Calculated properties

An inhibitor layer of acetic acid (bound by AcOH + OH* → C2H3O2* + H2O) on amorphous Ta2O5 with 4.7 OH per nm² (1.27 nm² cell) was studied in rev-vdW-DF2//r2SCAN+rVV10 (remark: r2SCAN+rVV10 missed its lab check on layers' densities and losses; one patch of a glass that a learned potential made; the slab has a lower form), where its full-layer coverage, until sites run out or further molecules gain over 0.9 eV less than the first equals 3.9 molecules per nm². An inhibitor layer of 1,2,4-triazole (bound by triazole → C2H2N3* + ½ H2) on Cu (111), bare (in-plane cell area 1.48 nm²) was studied in r2SCAN+rVV10 (remark: this method missed its lab check on layers' densities and losses), where its full-layer coverage, until sites run out or further molecules gain over 0.5 eV less than the first equals 5.4 molecules per nm². An inhibitor layer of aniline (bound by aniline → C6H6N* + H*, opening a bond of the surface) on amorphous SiO2 surface with a Si-CH3 density of 4.1 nm⁻² (in-plane cell area 1.45 nm²) was studied in optB88-vdW//r2SCAN+rVV10 (remark: r2SCAN+rVV10 missed its lab check on layers' densities and losses; one patch of a glass that a learned potential made; sensitive to the site; the slab may have a lower form; this layer may not form), where its full-layer coverage, until sites run out or further molecules gain over 1.2 eV less than the first equals 2.8 molecules per nm². Within HSE06-D3(BJ)//r2SCAN+rVV10, an inhibitor layer of methanethiol (bound by MeSH + NH2* → CH3S* + NH3) on non-crystalline Si3N4 with 4.3 surface NH2 and 4.3 surface NH per square nanometer (in-plane cell area 1.16 nm²) (remark: r2SCAN+rVV10 missed its lab check on layers' densities and losses; one patch of a glass that a learned potential made; the slab has a lower form; this layer may not form) is found to have a full-layer coverage, until sites run out or further molecules gain over 0.5 eV less than the first of 3.4 molecules per nm².